| Crystal | Symmetry | System | Method | Remark | Result |
|---|---|---|---|---|---|
| adsorption system AlH2(N(CH3)3) on ruthenium (0001) | - | - | rev-vdW-DF2 | - | nearest surface Ru distance from adsorbate Al 2.42 angstrom; nearest surface Ru distance from adsorbate H 1.72 angstrom; d(Al–N) in the adsorbate 2.00 angstrom; d(C–N) in the adsorbate 1.49 angstrom; d(Al–H) in the adsorbate 1.87 angstrom |
| polar orthorhombic ZrO2 with Ti substituting for 12.5% of the cations | - | zero stress, one Zr28Ti4O64 special quasirandom structure (SQS) | GGA-PBEsol | - | average clamped static dielectric constant 32.0; static k value along the long a-axis at fixed strain 25.6; static dielectric constant along b at fixed strain 35.2; static dielectric constant parallel to the polarization axis c at constant strain 35.3 |
| the first intermediate in the aqueous cleavage of the Si-N bond of Si(NH2)3-NHSiH3 (a cluster model of silicon nitride) by HF2⁻ | - | 3 further explicit waters, etchant at 1 mol/L, associative path; at this point: adduct | ωB97M-V/SMD//B3LYP-D4 | - | WBI(Si–N_leaving) 0.74; IAO charge on the central Si atom 1.76 e; charge of the departing N atom in the intrinsic atomic orbital basis -1.18 e; Wiberg bond order (WBO) of the new silicon–fluorine bond 0.46 |
| the first intermediate in the aqueous oxidation of the Ge-Si bond of GeH(SiH3)F-SiH3 (a cluster model of SiGe) by HO2⁻ | - | 3 further explicit waters, etchant at 1 mol/L, multistep oxidation; at this point: adduct | ωB97M-V/SMD//B3LYP-D4 | - | WBI(Ge–Si_leaving) 0.97; IAO charge on the central Ge atom 0.53 e; charge of the departing Si atom in the intrinsic atomic orbital basis 0.43 e; Wiberg bond order (WBO) of the new germanium–oxygen bond 0.23 |
| orthorhombic Sb2Se3 | Pnma | Na on Sb's site, on the 4c site with 6 Se neighbours at a mean 2.95 Å, with the pure elements as reservoirs | r2SCAN+rVV10 with HSE06 band edges | not checked against measurements | defect formation energy with EF halfway between the VBM and CBM -1.41 eV; most stable charge state with the Fermi level at midgap -2 e |
| a shorted capacitor of wurtzite Al0.67Sc0.33N (0001) between Ti-ended TiN(111) electrodes | - | 8 cation planes thick, ordered alloy with zigzag chains of the rarer cation, rock-salt TiN strained to fit the film, abrupt single-domain model, with 1 N added for each outermost cation at its top interface, polarized away from the top interface | r2SCAN+rVV10 | not checked against measurements; the electrode is strained by up to 5.6%; an electrode reconstructed | change in electron barrier height at the top interface relative to the stoichiometric interface 1.34 eV |
| Al2O3-on-In0.5Ga0.5As heterostructure with (110) substrate orientation | - | Ga atom (bonded to 1 O at 2.12 Å and 3 As at 2.42 to 2.57 Å; 1.0 Å into the In0.5Ga0.5As from the interface) in a stack | r2SCAN ΔSCF on HSE06 geometries | atoms' shifts narrowly missed their lab check; one small model of the interface; the alloy is an ordered stand-in | Ga 2p binding energy shift relative to the average inside the In0.5Ga0.5As layer 0.53 eV |
| hexagonal gallium mononitride | - | H interstitial defect, charge 0, spin 1/2, about C3v symmetry, nucleus: N with 4 Ga at 1.94 to 1.98 Å and 1 H at 2.14 Å, 2.14 Å from the atom with the most spin, mean of 3 alike | HSE06 | this charge is never the stable one | smallest-magnitude principal value of the ¹⁴N hyperfine tensor 14.8 MHz; ¹⁴N HFC principal value Aii (second largest in magnitude) 14.8 MHz; largest-magnitude principal value of the ¹⁴N hyperfine tensor 24.7 MHz; core polarisation term of the ¹⁴N isotropic HFCC -2.92 MHz |